[PBEsol] MgCu2GeSe4 (space group I-4, #82): E_form = -0.46 eV per atom
[r2SCAN] Co5NiCu (space group I4mm, #107): E_form = 0.03 eV per atom
[MS-PBEl] In4NPAs2 (space group P3m1, #156) (remark: doubtful: it includes the strain energy of another functional's geometry): E_form = 0.03 eV per atom
[LDA] Ce2MnRuSi2 (space group P-4m2, #115) (remark: doubtful: it includes the strain energy of another functional's geometry): E_form = -0.57 eV per atom
[rSCAN] cesium lead tribromide (space group Cmcm, #63) (remark: doubtful: it includes the strain energy of another functional's geometry): E_form = -1.58 eV per atom
[PBEsol] NbIr2Cu3Al2 (space group P3m1, #156): E_form = -0.24 eV per atom
[r2SCAN+D3(BJ)] Cd2SnCuO4 (space group Imm2) (remark: doubtful: it includes the strain energy of another functional's geometry): E_form = -0.96 eV per atom
[HSE06] EuCa2Sn4 (space group Immm, #71): E_form = -0.57 eV per atom
[HSE06] VCu3 (space group Fm-3m, #225): E_form = 0.27 eV per atom
[PBEsol] Hf3InC (space group Cmcm, #63): E_form = -0.59 eV per atom
[PBEsol] Cr2Nb2C3 (space group C2/m, #12): E_form = -0.46 eV per atom
[MS2] MnCuGa2 (space group P4/mmm, #123): E_form = -0.15 eV per atom
[BEEF-vdW] Ta3W2Ru (space group Cmmm, #65) (remark: doubtful: it includes the strain energy of another functional's geometry): E_form = -0.22 eV per atom
[r2SCAN+rVV10] IrNi7Ge4 (space group P-3m1): E_form = -0.24 eV per atom
[PET-OMat-S (machine-learned potential)] HfZrSiSe6 (space group P3m1, #156): E_form = -0.57 eV per atom
[AM05] Rb2Hg3Sn2S8 (space group P-1, #2) (remark: doubtful: it includes the strain energy of another functional's geometry): E_form = -0.55 eV per atom
[HSE06] AcFeO6Cl (space group P312, #149) (remark: doubtful: it includes the strain energy of another functional's geometry): E_form = -0.92 eV per atom
[r2SCAN] Zn2Hg2SSe2Te (space group Amm2): E_form = -0.46 eV per atom
[r2SCAN+D3(BJ)] C6H8P2O4S (space group P2_1/m, #11): E_form = -0.33 eV per atom
[r2SCAN] La4Ge2SSe (space group Imma, #74), Imma order with 62% unlike pairs: E_form = -1.70 eV per atom
[r2SCAN+D4] KCuS (space group Cmcm, #63) (remark: doubtful: it includes the strain energy of another functional's geometry): E_form = -0.85 eV per atom
[rev-vdW-DF2] Ta2WMoSe8 (space group P-6m2, #187): E_form = -0.70 eV per atom
[GAM] CsCuBr2I (space group I4/mmm, #139): E_form = -0.90 eV per atom
[PET-OMat-S (machine-learned potential)] LuHBrI (space group P-3m1, #164), P-3m1 order with 25% unlike pairs (remark: doubtful: it includes the strain energy of another functional's geometry): E_form = -1.41 eV per atom
[PBEsol] FeCo3Pt3 (space group Cm): E_form = -0.06 eV per atom
[SevenNet-0 (machine-learned potential)] ScPd8 (space group I4/mmm, #139): E_form = -0.40 eV per atom
[LDA] PtNi2Si6 (space group I4/mmm, #139) (remark: doubtful: it includes the strain energy of another functional's geometry): E_form = -0.44 eV per atom
[rev-vdW-DF2] anatase titania: E_form = -3.27 eV per atom [experiment: formation enthalpy -939.7 kJ/mol (anatase, 298 K)]
[rev-vdW-DF2] W3MoS8 (space group P-6m2): E_form = -0.99 eV per atom
[PET-MAD-S 1.6 (machine-learned potential)] ZnHg2STe2 (space group P3m1, #156): E_form = -0.30 eV per atom
[PBEsol] Zn7STe6 (space group R-3m, #166): E_form = -0.19 eV per atom
[WC] CdSn4Se5 (space group I4/mmm, #139) (remark: doubtful: it includes the strain energy of another functional's geometry): E_form = -0.45 eV per atom